First-principles data

r2SCAN run on C3GeSi12 (space group #8), B atom occupying a C lattice site (B_C) (site 1 of 3), 1 in every 6 substituted finished: substitution energy E_sub = -0.89 eV
r²SCAN+rVV10 run on AlAsGaP (space group #156), Te atom occupying a P lattice site (Te_P), 1 in every 9 substituted (remark: doubtful: it includes the strain energy of another functional's geometry) finished: substitution energy E_sub = 1.53 eV
SevenNet-l3i5 (machine-learned potential) run on tantalum(V) oxide (Ta2O5) (space group #65), Rh atom occupying a Ta lattice site (Rh_Ta), 1 in every 12 substituted finished: substitution energy E_sub = 9.07 eV
PET-OMAD-S (machine-learned potential) run on Pt5Se6Te4 (space group P3m1), P substituting for Se (site 4 of 6), 1 in 18 (remark: doubtful: it includes the strain energy of another functional's geometry) finished: substitution energy E_sub = 0.13 eV